Relaxed structures from a DFT study of Ag on Hf's site in HfZrO4 (Pc)

They can include metastable forms and reference structures, such as a clean host or a free molecule. Learned potentials proposed many of the starting structures, and made any amorphous part.

A periodic cell (AgHf23O96Zr24, charge -1), relaxed in HSE06:
144
Lattice="-5.2731 -10.1022 5.0861 -5.25 5.0511 -10.1482 5.2808 -5.0511 -10.1641" pbc="T T T"
Zr -0.141 -1.206 -17.753
O -1.353 -4.811 -16.512
O -1.415 0.188 -16.481
O -0.692 -2.166 -15.919
Hf -2.405 -6.248 -15.267
Hf 0.193 -3.873 -15.233
Hf -2.446 -1.192 -15.228
O -3.816 -5.244 -13.992
O -1.201 -4.852 -13.973
O -3.818 -0.168 -13.966
O -1.188 0.187 -13.956
O -4.595 -7.952 -13.36
O -1.949 -7.206 -13.38
O -4.55 -2.865 -13.421
O 0.717 -2.862 -13.421
O -1.923 -2.169 -13.41
Zr -2.795 -8.912 -12.684
Zr -5.415 -6.234 -12.685
Zr -0.15 -6.239 -12.721
Zr -2.788 -3.871 -12.707
Zr 2.485 -3.872 -12.683
Zr -0.143 -1.179 -12.688
Zr -2.763 1.182 -12.687
O -4.067 -10.28 -11.398
O -1.473 -9.93 -11.406
O -4.033 -5.236 -11.431
O 1.223 -5.234 -11.425
O -1.407 -4.855 -11.426
O 3.86 -4.855 -11.414
O -3.964 -0.218 -11.418
O -1.376 0.195 -11.409
O -3.352 -7.909 -10.857
O -5.981 -7.225 -10.855
O -0.709 -7.239 -10.893
O -3.367 -2.861 -10.868
O 1.924 -2.858 -10.872
O -0.714 -2.195 -10.882
O -3.336 2.188 -10.879
O -6.002 -2.163 -10.839
Hf 0.174 -8.934 -10.184
Hf -2.437 -6.228 -10.17
Hf 0.184 -3.879 -10.161
Hf -2.439 -1.175 -10.154
Hf -5.068 1.157 -10.184
Hf -2.467 -11.277 -10.144
Hf -5.092 -8.915 -10.142
Hf 2.83 -6.237 -10.147
Hf -5.074 -3.89 -10.146
O -3.829 -10.272 -8.873
O -1.195 -9.924 -8.888
O -3.835 -5.232 -8.908
O 1.435 -5.24 -8.887
O -1.19 -4.883 -8.904
O 4.057 -4.882 -8.867
O -6.477 -4.838 -8.864
O -3.823 -0.18 -8.887
O -6.493 0.077 -8.937
O -1.183 0.173 -8.881
O -1.92 -7.232 -8.355
O -1.926 -12.286 -8.338
O 0.712 -7.973 -8.342
O -4.56 -7.916 -8.325
O 3.335 -7.26 -8.334
O -7.188 -7.217 -8.332
O -4.565 -2.88 -8.344
O 0.702 -2.869 -8.348
O -1.919 -2.18 -8.341
O -4.596 2.137 -8.31
O -7.17 -2.173 -7.75
Zr 2.479 -8.979 -7.673
Zr -0.154 -11.295 -7.628
Zr -2.778 -8.915 -7.606
Zr -0.14 -6.255 -7.624
Zr -5.42 -6.225 -7.598
Zr -2.777 -3.872 -7.624
Zr 2.477 -3.868 -7.614
Zr -0.142 -1.173 -7.6
Zr -2.79 1.173 -7.606
Zr -8.071 -3.889 -7.517
Zr -5.394 -1.215 -7.541
O 1.244 -10.302 -6.38
O -4.022 -5.238 -6.359
O -1.394 -4.871 -6.378
O -4.032 -10.292 -6.326
O -1.398 -9.923 -6.342
O -9.304 -5.243 -6.303
O 1.221 -5.232 -6.345
O -6.648 -4.863 -6.295
O -4.015 -0.183 -6.319
O -1.408 0.185 -6.328
O -0.707 -12.291 -5.785
O -3.341 -7.919 -5.795
O 1.923 -7.923 -5.818
O -0.71 -7.254 -5.824
O -5.976 -7.24 -5.786
O -3.32 -2.866 -5.819
O 1.913 -2.832 -5.816
O -0.705 -2.179 -5.794
O -3.357 2.2 -5.805
O -8.612 -2.927 -5.629
O -5.857 -2.099 -5.574
Hf -2.448 -11.273 -5.068
Hf -5.075 -8.923 -5.059
Hf 0.199 -8.929 -5.085
Hf -2.443 -6.218 -5.099
Hf 0.186 -3.869 -5.085
Hf -2.449 -1.182 -5.055
Hf 0.159 -13.988 -5.044
Hf -7.715 -6.231 -5.044
Hf -5.05 -3.876 -5.031
O -1.195 -4.895 -3.882
O -3.82 -10.269 -3.793
O -1.197 -9.914 -3.809
O -9.111 -5.257 -3.774
O -3.812 -5.231 -3.843
O -6.465 -4.864 -3.782
O -3.834 -0.165 -3.803
O -1.208 0.184 -3.796
O -1.94 -12.279 -3.264
O -4.558 -7.912 -3.256
O -7.217 -7.243 -3.262
O -1.919 -7.215 -3.276
O -4.537 -2.854 -3.255
O 0.709 -2.877 -3.27
O -1.923 -2.178 -3.249
Zr -2.775 -8.877 -2.525
Zr -5.426 -6.223 -2.51
Zr -0.176 -6.175 -2.54
Zr -2.78 -3.899 -2.484
Zr -0.162 -1.197 -2.522
O -4.187 -5.077 -1.389
O -1.211 -4.667 -1.399
O -1.41 -9.907 -1.257
O -4.047 -10.229 -1.248
O -3.349 -7.892 -0.68
O -5.992 -7.232 -0.695
O -3.333 -2.855 -0.683
O -0.68 -2.128 -0.658
Hf -2.471 -11.254 0.017
Hf -5.097 -8.907 0.047
Ag -2.375 -6.37 0.172
O -3.856 -5.31 1.193
O -3.865 -10.306 1.28
O -4.574 -7.952 1.871

A periodic cell (AgHf23O96Zr24, charge -2, net moment 1 μB), relaxed in HSE06:
144
Lattice="-5.2731 -10.1022 5.0861 -5.25 5.0511 -10.1482 5.2808 -5.0511 -10.1641" pbc="T T T"
Zr -0.144 -1.203 -17.757
O -1.369 -4.819 -16.474
O -1.415 0.183 -16.479
O -0.688 -2.169 -15.917
Hf -2.41 -6.244 -15.249
Hf 0.191 -3.877 -15.228
Hf -2.448 -1.193 -15.225
O -3.807 -5.244 -13.973
O -1.191 -4.856 -13.954
O -3.814 -0.167 -13.964
O -1.19 0.188 -13.956
O -4.588 -7.947 -13.366
O -1.943 -7.211 -13.373
O -4.523 -2.862 -13.441
O 0.72 -2.865 -13.414
O -1.912 -2.17 -13.408
Zr -2.793 -8.915 -12.681
Zr -5.414 -6.231 -12.684
Zr -0.144 -6.243 -12.706
Zr -2.778 -3.871 -12.698
Zr 2.493 -3.867 -12.686
Zr -0.14 -1.177 -12.69
Zr -2.771 1.182 -12.683
O -4.066 -10.279 -11.401
O -1.472 -9.931 -11.408
O -4.033 -5.237 -11.426
O 1.229 -5.232 -11.423
O -1.397 -4.858 -11.419
O 3.86 -4.854 -11.41
O -3.964 -0.221 -11.412
O -1.375 0.195 -11.413
O -3.352 -7.909 -10.854
O -5.984 -7.239 -10.859
O -0.71 -7.235 -10.883
O -3.313 -2.883 -10.858
O 1.931 -2.856 -10.871
O -5.928 -2.236 -10.948
O -0.695 -2.183 -10.874
O -3.337 2.191 -10.879
Hf 0.178 -8.932 -10.159
Hf -2.439 -6.224 -10.163
Hf -5.079 -3.874 -10.159
Hf 0.19 -3.876 -10.16
Hf -2.439 -1.176 -10.155
Hf -5.082 1.15 -10.164
Hf -2.468 -11.278 -10.146
Hf -5.095 -8.919 -10.143
Hf 2.831 -6.235 -10.138
O -3.842 -10.279 -8.876
O -1.231 -9.905 -8.892
O -3.831 -5.237 -8.894
O 1.44 -5.221 -8.889
O -1.192 -4.872 -8.903
O 4.064 -4.871 -8.868
O -6.478 -4.839 -8.875
O -3.812 -0.172 -8.887
O -6.443 0.185 -8.853
O -1.183 0.176 -8.885
O -1.928 -7.223 -8.351
O -4.568 -2.863 -8.357
O -1.926 -12.277 -8.337
O -4.566 -7.917 -8.331
O 0.716 -7.915 -8.347
O -7.193 -7.217 -8.329
O 3.332 -7.233 -8.322
O 0.702 -2.871 -8.343
O -1.925 -2.179 -8.339
O -4.563 2.17 -8.31
O -7.176 -2.164 -7.809
Zr 2.481 -8.979 -7.67
Zr -0.142 -11.269 -7.642
Zr -2.785 -8.914 -7.614
Zr -5.425 -6.219 -7.604
Zr -0.146 -6.24 -7.622
Zr -2.791 -3.866 -7.624
Zr 2.48 -3.865 -7.608
Zr -5.419 -1.182 -7.564
Zr -0.149 -1.182 -7.609
Zr -2.789 1.181 -7.607
Zr -8.074 -3.874 -7.536
O -1.395 -9.916 -6.35
O -4.036 -5.231 -6.353
O -1.408 -4.866 -6.372
O -4.026 -10.29 -6.334
O 1.245 -10.303 -6.35
O -9.308 -5.238 -6.309
O 1.215 -5.236 -6.343
O -6.658 -4.861 -6.304
O -4.023 -0.179 -6.322
O -1.408 0.183 -6.328
O -0.702 -12.289 -5.786
O -3.347 -7.913 -5.81
O 1.927 -7.918 -5.816
O -0.711 -7.251 -5.826
O -5.98 -7.239 -5.794
O -3.329 -2.863 -5.815
O 1.918 -2.861 -5.798
O -0.716 -2.192 -5.792
O -3.357 2.195 -5.795
O -8.609 -2.918 -5.648
O -5.876 -2.109 -5.593
Hf -2.437 -11.268 -5.072
Hf -5.075 -8.922 -5.067
Hf 0.203 -8.924 -5.081
Hf -2.446 -6.22 -5.096
Hf 0.177 -3.876 -5.076
Hf -2.451 -1.184 -5.053
Hf 0.163 -13.979 -5.05
Hf -7.718 -6.23 -5.05
Hf -5.058 -3.87 -5.033
O -1.203 -4.899 -3.87
O -3.822 -10.269 -3.803
O -1.179 -9.931 -3.82
O -9.105 -5.247 -3.78
O -3.814 -5.233 -3.834
O -6.463 -4.864 -3.783
O -3.833 -0.167 -3.801
O -1.214 0.175 -3.791
O -1.942 -12.281 -3.265
O -4.57 -7.907 -3.285
O -7.21 -7.238 -3.263
O -1.92 -7.238 -3.307
O -4.539 -2.855 -3.254
O 0.703 -2.875 -3.266
O -1.928 -2.185 -3.246
Zr -2.796 -8.88 -2.511
Zr -5.423 -6.225 -2.507
Zr -0.18 -6.207 -2.526
Zr -2.777 -3.907 -2.477
Zr -0.166 -1.194 -2.518
O -4.188 -5.08 -1.372
O -1.22 -4.68 -1.38
O -4.058 -10.32 -1.254
O -1.421 -9.939 -1.268
O -3.412 -7.985 -0.762
O -6.002 -7.234 -0.698
O -3.333 -2.85 -0.682
O -0.683 -2.128 -0.653
Hf -2.478 -11.265 0.009
Hf -5.087 -8.924 0.021
Ag -2.409 -6.37 0.12
O -3.866 -10.303 1.275
O -3.928 -5.233 1.266
O -4.578 -7.944 1.851

A periodic cell (AgHf23O96Zr24, charge -2, net moment 1 μB), relaxed in HSE06:
144
Lattice="-5.2731 -10.1022 5.0861 -5.25 5.0511 -10.1482 5.2808 -5.0511 -10.1641" pbc="T T T"
Zr -0.156 -1.158 -17.76
O -1.196 0.369 -16.615
O -1.397 -4.89 -16.503
O -0.655 -2.238 -16.035
Hf -2.454 -6.217 -15.225
Hf 0.195 -3.876 -15.245
Ag -2.386 -1.321 -15.115
O -3.842 -5.254 -13.959
O -1.204 -4.841 -13.962
O -3.905 -0.183 -13.968
O -1.169 0.183 -13.939
O -4.547 -7.928 -13.415
O -1.919 -7.219 -13.416
O -4.554 -2.895 -13.383
O 0.706 -2.866 -13.444
O -1.902 -2.167 -12.897
Zr -2.77 -8.922 -12.684
Zr -5.415 -6.248 -12.667
Zr -0.151 -6.221 -12.691
Zr 2.483 -3.868 -12.71
Zr -0.145 -1.184 -12.65
Zr -2.776 1.121 -12.74
Zr -2.8 -3.876 -12.622
O 3.866 -4.868 -11.458
O -3.963 -10.325 -11.412
O -1.375 -9.91 -11.413
O -4.034 -5.24 -11.396
O 1.238 -5.233 -11.439
O -1.384 -4.864 -11.39
O -4.012 -0.203 -11.42
O -1.376 0.23 -11.396
O -3.336 -7.913 -10.88
O -0.707 -7.242 -10.881
O 1.945 -2.865 -10.901
O -5.96 -2.189 -10.856
O -3.33 2.182 -10.886
O -5.932 -7.181 -10.802
O -3.335 -2.92 -10.735
O -0.603 -2.112 -10.68
Hf -2.438 -11.28 -10.155
Hf -5.081 -8.955 -10.165
Hf 0.199 -8.924 -10.154
Hf 2.828 -6.222 -10.183
Hf -2.417 -1.195 -10.171
Hf -5.054 1.176 -10.152
Hf -2.444 -6.232 -10.136
Hf -5.094 -3.879 -10.12
Hf 0.216 -3.872 -10.119
O 4.071 -4.901 -8.956
O -3.811 -10.276 -8.888
O -1.182 -9.928 -8.885
O -3.831 -5.249 -8.866
O 1.46 -5.236 -8.921
O -6.466 -4.873 -8.852
O -1.189 -4.866 -8.87
O -3.814 -0.195 -8.895
O -6.436 0.169 -8.89
O -1.198 0.193 -8.876
O 0.704 -7.909 -8.371
O 3.354 -7.241 -8.393
O -4.53 2.187 -8.363
O -1.924 -12.283 -8.339
O -4.562 -7.934 -8.31
O -7.198 -7.235 -8.306
O -1.937 -7.24 -8.349
O -4.595 -2.898 -8.288
O 0.734 -2.857 -8.34
O -7.199 -2.181 -8.335
O -1.95 -2.162 -8.295
Zr -0.148 -11.286 -7.609
Zr -2.788 -8.924 -7.607
Zr 2.478 -8.882 -7.598
Zr -5.424 -6.256 -7.593
Zr -0.149 -6.227 -7.594
Zr -8.05 -3.868 -7.593
Zr -2.8 -3.866 -7.603
Zr 2.497 -3.909 -7.563
Zr -5.421 -1.182 -7.606
Zr -0.151 -1.194 -7.628
Zr -2.785 1.178 -7.62
O 1.086 -5.082 -6.458
O -4.022 -10.284 -6.323
O 1.216 -10.322 -6.34
O -1.407 -9.922 -6.329
O -9.315 -5.238 -6.327
O -4.073 -5.23 -6.323
O -6.695 -4.87 -6.316
O -1.479 -4.882 -6.33
O -4.04 -0.188 -6.348
O -1.404 0.191 -6.341
O -0.715 -12.296 -5.792
O 1.861 -7.987 -5.849
O -3.356 -7.91 -5.795
O -5.968 -7.222 -5.753
O -0.729 -7.237 -5.784
O -8.612 -2.863 -5.783
O -3.358 -2.86 -5.776
O 1.941 -2.852 -5.768
O -5.991 -2.19 -5.782
O -0.717 -2.186 -5.805
O -3.32 2.166 -5.781
Hf 0.178 -13.981 -5.076
Hf -2.45 -11.288 -5.053
Hf -5.089 -8.931 -5.064
Hf 0.187 -8.926 -5.065
Hf -7.728 -6.246 -5.062
Hf -2.475 -6.229 -5.068
Hf -5.102 -3.87 -5.065
Hf 0.171 -3.883 -5.081
Hf -2.446 -1.175 -5.085
O -3.832 -10.271 -3.802
O -1.213 -9.93 -3.791
O -9.094 -5.22 -3.8
O -3.85 -5.23 -3.798
O -6.47 -4.865 -3.792
O -1.238 -4.856 -3.814
O -3.838 -0.188 -3.816
O -1.199 0.177 -3.825
O -4.56 -7.919 -3.251
O -1.933 -7.228 -3.259
O -4.573 -2.868 -3.253
O 0.709 -2.866 -3.269
O -1.935 -2.174 -3.274
O -1.927 -12.289 -3.246
O -7.192 -7.223 -3.245
Zr -0.149 -6.22 -2.564
Zr -2.787 -8.92 -2.522
Zr -5.42 -6.23 -2.526
Zr -2.792 -3.865 -2.536
Zr -0.153 -1.191 -2.544
O -4.051 -10.285 -1.259
O -4.033 -5.241 -1.256
O -1.403 -4.867 -1.272
O -1.42 -9.907 -1.247
O -3.349 -7.909 -0.707
O -5.975 -7.237 -0.71
O -3.354 -2.864 -0.732
O -0.718 -2.202 -0.748
Hf -2.449 -11.288 0.026
Hf -5.09 -8.929 0.004
Hf -2.444 -6.219 0.006
O -3.84 -10.274 1.275
O -3.829 -5.22 1.275
O -4.578 -7.924 1.821
